DFT results

Formula; Symmetry; Case; Theory; Result; observed
cubic RuW7; Im-3m, cubic; -; SevenNet-l3i5 (machine-learned potential); minimum optical phonon frequency ω_min at the Γ point (imaginary modes negative) 102.4 cm^-1; -
In6PAs4Sb; P3m1; -; PET-OMat-S (machine-learned potential); minimum optical phonon frequency ω_min at the Γ point (imaginary modes negative) 24.84 cm^-1; -
orthorhombic boron nitride (BN); Fmm2, orthorhombic; uniaxial strain ε = +1% along [010]; rev-vdW-DF2; minimum optical phonon frequency ω_min at the Γ point (imaginary modes negative) 746.4 cm^-1; -
trigonal barium hafnium sulfide (BaHfS3); P3m1, trigonal; -; PBEsol; minimum optical phonon frequency ω_min at the Γ point (imaginary modes negative) 74.70 cm^-1; -
rhombohedral ordered ScCl1.5Br1.5; R3, rhombohedral; -; vdW-DF-cx; minimum optical phonon frequency ω_min at the Γ point (imaginary modes negative) 66.66 cm^-1; -
trigonal Ga2AlN3; P3m1, trigonal; under biaxial strain of +4.5% in the (0001) plane; PBEsol; minimum optical phonon frequency ω_min at the Γ point (imaginary modes negative) 123.6 cm^-1; -
L12 PtNi3; -; pressure: 4 GPa; MEAM (force field); minimum optical phonon frequency ω_min at the Γ point (imaginary modes negative) 166.2 cm^-1; -
TaRu3O8; Cmmm; -; MACE-MPA-0 (machine-learned potential); minimum optical phonon frequency ω_min at the Γ point (imaginary modes negative) 83.61 cm^-1; -
B20 RuGe; P2_13, cubic; +1.5% biaxial strain in (001), no Poisson relaxation; MACE-MPA-0+D3(BJ) (machine-learned potential); minimum optical phonon frequency ω_min at the Γ point (imaginary modes negative) 119.0 cm^-1; -
orthorhombic CoNi3Si8; Pmmm, orthorhombic; +2% biaxial strain in (001), no Poisson relaxation; PBE; minimum optical phonon frequency ω_min at the Γ point (imaginary modes negative) 107.5 cm^-1; -
gallium(II) sulfide (GaS); -; two-dimensional structure, keeping the GaSe lattice; PBEsol; minimum optical phonon frequency ω_min at the Γ point (imaginary modes negative) 67.69 cm^-1; -
tetragonal ZrTiPd2Sn2; P-4m2, tetragonal; pressure: 2 GPa; PET-MAD-S 1.6 (machine-learned potential); minimum optical phonon frequency ω_min at the Γ point (imaginary modes negative) 99.48 cm^-1; -
trigonal lanthanum yttrium oxide (LaYO3); P3m1, trigonal; uniaxial strain ε = +1.5% along [0001]; PET-OMAD-S+D3(BJ) (machine-learned potential); minimum optical phonon frequency ω_min at the Γ point (imaginary modes negative) 137.3 cm^-1; -
Hg2Nb2O7; Fd-3m; -; PBEsol; minimum optical phonon frequency ω_min at the Γ point (imaginary modes negative) -96.77 cm^-1; -
cubic Sr2FeTeO6; Fm-3m, cubic; -; PET-OMat-S (machine-learned potential); minimum optical phonon frequency ω_min at the Γ point (imaginary modes negative) -140.7 cm^-1; -
tetragonal ordered Sn0.5Ge0.25Si0.25; P-4m2, tetragonal; pressure: 4.5 GPa; PBEsol; minimum optical phonon frequency ω_min at the Γ point (imaginary modes negative) 41.61 cm^-1; -
orthorhombic GeBi2S2Te2; Imm2, orthorhombic; -; PET-OMat-S (machine-learned potential); minimum optical phonon frequency ω_min at the Γ point (imaginary modes negative) -86.57 cm^-1; -
cubic strontium titanate; -; under biaxial strain of +1% in the (110) plane; PBE; "minimum optical phonon frequency ω_min at the Γ point (imaginary modes negative) -181.3 cm^-1; ⟨ε_∞⟩ 6.370; orientationally averaged refractive index in the long-wavelength limit 2.524"; "unstrained SrTiO3 (cubic, Pm-3m): refractive index = 2.38 (at 656.3 nm); unstrained SrTiO3 (perovskite, Pm-3m): electronic permittivity = 5.2"
zincblende copper(I) bromide; -; +1.6% axial strain along [110] at fixed cross-section; PBEsol; minimum optical phonon frequency ω_min at the Γ point (imaginary modes negative) 136.1 cm^-1; -
trigonal YGaAlN3; P3m1, trigonal; -; PET-OMat-S (machine-learned potential); minimum optical phonon frequency ω_min at the Γ point (imaginary modes negative) 80.71 cm^-1; -
hexagonal VMoN2; P-6m2, hexagonal; -; PBEsol; minimum optical phonon frequency ω_min at the Γ point (imaginary modes negative) 151.2 cm^-1; -
ZrSn3S8; R-3m; -0.8% uniaxial strain along [0001]; r2SCAN+D3(BJ)-ATM; minimum optical phonon frequency ω_min at the Γ point (imaginary modes negative) 30.14 cm^-1; -
RbLaAl2As2; Pm; -; PET-OMAD-S (machine-learned potential); minimum optical phonon frequency ω_min at the Γ point (imaginary modes negative) 53.25 cm^-1; -
CuAu-I ordered In0.5Ga0.5As; -; pressure: 6 GPa; LDA; minimum optical phonon frequency ω_min at the Γ point (imaginary modes negative) 44.49 cm^-1; -
orthorhombic InB3Sb4; Pmm2, orthorhombic; -; PET-OMAD-S (machine-learned potential); minimum optical phonon frequency ω_min at the Γ point (imaginary modes negative) 57.21 cm^-1; -
WSSe; -; two-dimensional structure, both in-plane lattice constants changed by +2%; GFN1-xTB (tight binding); minimum optical phonon frequency ω_min at the Γ point (imaginary modes negative) 207.7 cm^-1; -
orthorhombic TiTaNbCo9; Amm2, orthorhombic; -; PET-OMat-S (machine-learned potential); minimum optical phonon frequency ω_min at the Γ point (imaginary modes negative) 99.14 cm^-1; -
trigonal CdZnSSe; P3m1, trigonal; pressure: 2 GPa; Stillinger-Weber (force field); minimum optical phonon frequency ω_min at the Γ point (imaginary modes negative) 94.52 cm^-1; -
trigonal Al4PBi2Sb; P3m1, trigonal; -; SevenNet-0 (machine-learned potential); minimum optical phonon frequency ω_min at the Γ point (imaginary modes negative) 34.13 cm^-1; -
NbW3Si4; Pmm2; -; PET-OMAD-S (machine-learned potential); minimum optical phonon frequency ω_min at the Γ point (imaginary modes negative) 96.61 cm^-1; -
cubic gold dioxide (AuO2); Fd-3m, cubic; -; rVV10; minimum optical phonon frequency ω_min at the Γ point (imaginary modes negative) -340.6 cm^-1; -
LuAl3O6; R3; on the lattice of GaAl3O6; PBEsol; "minimum optical phonon frequency ω_min at the Γ point (imaginary modes negative) 166.1 cm^-1; ⟨ε_∞⟩ 3.590; orientationally averaged refractive index in the long-wavelength limit 1.895; birefringence (n_e − n_o) -0.024"; -